r2SCAN+rVV10//rev-vdW-DF2 predicts that bond scission in CH₄* yielding CH₃* + H* on Si-terminated TiSi(210) (axes chosen so that b < c < a) (remark: the same calculation in rev-vdW-DF2 missed its lab check) has an activation energy from the adsorbed reactant of 1.20 eV and a transition-state energy relative to the gas-phase reactant of 0.91 eV.
r2SCAN+rVV10//rev-vdW-DF2 predicts that the bond-breaking step that turns adsorbed CH₃CH(CH₃)NCCH₃ into adsorbed CH₃CH(CH₃)NCCH₂ plus hydrogen adatom on Al/Ni-terminated NiAl(110) (remark: the same calculation in rev-vdW-DF2 missed its lab check) has an activation energy from the adsorbed reactant of 1.04 eV.